GGA-PBE run on alpha-scandium, under 4.5 GPa pressure finished: density of states within about 0.2 eV of the Fermi level = 1.854 states/eV per atom, mean Fermi velocity = 2.535 10⁵ m/s, Drude plasma energy (mean over directions) = 4.069 eV, Drude plasma energy (in the basal plane) = 3.303 eV, Drude plasma energy (along c) = 5.277 eV, resistivity times mean free path, ρλ (mean over directions) = 8.441 10⁻¹⁶ Ω m²
GGA-PBE run on monoclinic PdCu4Al4Sn [Cm], under biaxial strain of +1% in the (001) plane (remark: doubtful: the k-mesh, or the interpolation on it, may be too coarse) finished: density of states within about 0.2 eV of the Fermi level = 0.239 states/eV per atom
GGA-PBE run on tetragonal La4InSnSi4 [P4/m], under 3 GPa pressure finished: density of states within about 0.2 eV of the Fermi level = 0.448 states/eV per atom
r²SCAN run on tetragonal CoCuInAl [P4mm] finished: density of states within about 0.2 eV of the Fermi level = 0.277 states/eV per atom, mean Fermi velocity = 7.167 10⁵ m/s, spin polarisation near the Fermi level = -13.55 %, largest spin moment on one atom = 0.869 μB
LDA run on monoclinic CoNi3Si4 [Pm] finished: density of states within about 0.2 eV of the Fermi level = 0.293 states/eV per atom
RPBE run on Ru3NiCuAl3 [Amm2] finished: density of states within about 0.2 eV of the Fermi level = 0.942 states/eV per atom
LDA run on cubic Li2CdPb [Fm-3m], lattice fixed to that of Li2CdSb finished: density of states within about 0.2 eV of the Fermi level = 0.323 states/eV per atom
LAK run on hexagonal Pd6GeSi2 [P-62m], +0.5% axial strain in the [11-20] direction finished: density of states within about 0.2 eV of the Fermi level = 0.242 states/eV per atom
GGA-PBEsol run on cubic NaBaSnBiO6 [F-43m] (remark: doubtful) finished: density of states within about 0.2 eV of the Fermi level = 0.140 states/eV per atom
SCAN run on rhombohedral cadmium silicon arsenide [R3m], under biaxial strain of +1.2% in the (0001) plane finished: density of states within about 0.2 eV of the Fermi level = 0.237 states/eV per atom
GGA-PBEsol run on NiZnSn2 [P-3m1] finished: density of states within about 0.2 eV of the Fermi level = 0.384 states/eV per atom, mean Fermi velocity = 8.914 10⁵ m/s
GGA-PBEsol run on tetragonal Fe2CoPd [P4/mmm], (001) biaxial strain, ε_∥ = -1.5%, ε_⊥ = 0 finished: density of states within about 0.2 eV of the Fermi level = 0.773 states/eV per atom, mean Fermi velocity = 3.298 10⁵ m/s, spin polarisation near the Fermi level = -58.56 %, largest spin moment on one atom = 2.752 μB, energy relative to the unstrained cell = 8.619 meV/atom, mean in-plane stress, positive in tension = -6.948 GPa